Calculated properties

GdBN2 [R-3c] | DFT-r2SCAN | density: 7.09 g/cm³ | energy above competing phases: -9 meV/atom | cohesive energy: 6.54 eV/atom; vs observed: density 7.06 g/cm³ (rhombohedral, X-ray density, X-ray diffraction)
K5ThF9 [Cmc2_1] | r2SCAN+rVV10 | density: 3.87 g/cm³ | energy above competing phases: 7 meV/atom | cohesive energy: 4.80 eV/atom; vs observed: density 3.66 g/cm³ (single crystal, calculated from X-ray cell, X-ray diffraction)
NaSr7 [Fm-3m] | DFT-r2SCAN | density: 2.41 g/cm³ | energy above competing phases: 30 meV/atom | states at Fermi level: 0.68 per eV per atom
Ni5Rh4 [I4/mmm] | DFT (LDA) | density: 11.24 g/cm³ | energy above competing phases: 54 meV/atom | states at Fermi level: 1.86 per eV per atom